Calculated properties

Crystal & Space group & Case & Theory & Remark & Adsorbate height h_H measured from the film's topmost atom [Å] & Closest contact distance from adsorbed hydrogen to any niobium atom [Å] \\
\hline
niobium arsenide (NbAs) & I4$_1$md & freestanding 0.68 nm thick membrane with (112) surface orientation, made, 6-atomic-layer slab, asymmetric termination, ordered H adsorption on the Nb-terminated top side at a coverage of 3.2 × 10¹⁴ atoms/cm² & r²SCAN & magnetic here, unlike the bulk, perhaps spuriously & 0.95 & 1.93 \\